Computed values

Cl adatoms on the ferromagnetic Ni(111) face, 2.1 Cl atoms/nm², most stable site | BEEF-vdW on rescaled rev-vdW-DF2 geometries (remark: the same calculation in rev-vdW-DF2 missed its lab check on pure metals) | binding energy of Cl with respect to gaseous HCl less half a H2 molecule, negative if exothermic -1.18 eV
atomic S on the N-terminated ε-TaN(10-11) surface, 1.2 S atoms/nm², most stable site | RPBE on rescaled rev-vdW-DF2 geometries (remark: the same calculation in rev-vdW-DF2 missed its lab check on pure metals) | sulfur chemisorption energy (gas reference: H2S minus H2, exothermic negative) -2.57 eV
C* on Al-terminated NiAl(100), 1.5 C atoms/nm², most stable site | r2SCAN+rVV10 on rescaled rev-vdW-DF2 geometries (remark: the same calculation in rev-vdW-DF2 missed its lab check on pure metals; the clean slab may be magnetic) | E_ad for CH4(g) → C(ad) + 2 H2(g) (E_ad < 0 exothermic) 1.13 eV
clean InAs (110) facet, reaction InCH3(g) → InCH3* (adsorption of a growth species), 1.57 nm² cell | HSE06-D3(BJ)//r2SCAN+rVV10 (remark: not checked against measurements) | ΔE_ads (negative when energetically favorable) -1.85 eV